When GeSnSi4N8 [Pm] is calculated with PBE, the energy of mixing ΔE_mix (reference states: GeSi5N8 and GeSn5N8, both in space group Pm) is 69.14 meV atom⁻¹. When ordered Ge0.5Sn2Si0.5N4 [Pm] is calculated with PBEsol (remark: doubtful: the cell and its end members may not have kept one structure), the energy of mixing ΔE_mix (reference states: GeSi5N8 and GeSn5N8, both in space group Pm) is 36.83 meV atom⁻¹. When ordered Ge0.5Sn1.5SiN4 [Pm] is calculated with PBE, the energy of mixing ΔE_mix (reference states: GeSi5N8 and GeSn5N8, both in space group Pm) is 69.65 meV atom⁻¹.